Simulation summary

Crystal	Symmetry	Theory	Result
rhombohedral MoTcCH	R3m, rhombohedral	DFT-r2SCAN	calculated density 9.40 g/cc; cohesive energy 5.49 eV/atom; electronic DOS g(E_F) 0.327 per eV per atom
Cu2ZnGeS4	Pc	r2SCAN+rVV10	lowest zone-centre optical mode frequency 66 cm⁻¹; highest Γ-point phonon frequency including LO–TO splitting 399 cm⁻¹
rhombohedral potassium tin fluoride KSnF3	R3c, rhombohedral	DFT-r2SCAN	calculated density 3.62 g/cc; energy relative to competing phases 44 meV per atom; cohesive energy 4.02 eV/atom
hexagonal zirconium ruthenium lead selenide Zr6RuPbSe	P-6, hexagonal	DFT-PBEsol	calculated density 8.43 g/cc; electronic DOS g(E_F) 0.97 per eV per atom